DFT-r2SCAN predicts that NaBaSi2O6 in Fm-3m has a r2SCAN harmonic volumetric specific heat at 298 K of 3.25 MJ/(m³·K).
DFT-r2SCAN gives KYCu2O4 in P4/mmm a r2SCAN harmonic volumetric specific heat at 298 K of 2.66 MJ/(m³·K).
DFT-r2SCAN gives Li$_4$ZnPF$_3$ in Cmcm a r2SCAN harmonic volumetric specific heat at 298 K of 3.18 MJ/(m³·K).
derived from harmonic phonons (r2SCAN, with PBEsol+U's Born charges) gives Ni(OH)$_2$ in P4$_1$2$_1$2 a r2SCAN harmonic volumetric specific heat at 298 K of 3.24 MJ/(m³·K).
derived from harmonic phonons (r2SCAN, with PBEsol+U's Born charges) predicts that Li3NiMoO5 in P-1 has a r2SCAN harmonic volumetric specific heat at 298 K of 3.55 MJ/(m³·K).
DFT-r2SCAN gives Na$_2$Zn(OH)$_4$ in P2$_1$/c a r2SCAN harmonic volumetric specific heat at 298 K of 2.80 MJ/(m³·K).
DFT-r2SCAN predicts that Li$_9$Zn$_2$P$_2$F$_7$ in Pm has a r2SCAN harmonic volumetric specific heat at 298 K of 3.25 MJ/(m³·K).
derived from harmonic phonons (r2SCAN, with PBE+U's Born charges) gives VO in P6$_3$/mmc a r2SCAN harmonic volumetric specific heat at 298 K of 3.32 MJ/(m³·K).
DFT-r2SCAN gives Na$_4$Zn$_3$Ni$_9$O$_{16}$ in P$\bar{1}$ a r2SCAN harmonic volumetric specific heat at 298 K of 3.51 MJ/(m³·K).
DFT-r2SCAN gives BeNiF6 in R-3 a r2SCAN harmonic volumetric specific heat at 298 K of 3.46 MJ/(m³·K).
derived from harmonic phonons (r2SCAN, with PBE+U's Born charges) predicts that SrVHO2 in P4/mmm has a r2SCAN harmonic volumetric specific heat at 298 K of 2.58 MJ/(m³·K).
DFT-r2SCAN predicts that Li3FeMoO5 in P-1 has a r2SCAN harmonic volumetric specific heat at 298 K of 3.56 MJ/(m³·K).